crystal  case  theory  remark  NQCC C_Q for ¹⁷O [MHz]
a-InGaZnO4 (low density, 5.53 g/cc)  O atom (bonded to 1 In and 2 Ga at 1.92 to 2.12 Å), melt-quench model no. 6, without defects  HSE06 on r²SCAN geometries  such values missed their lab check; a learned potential made the glass  6.66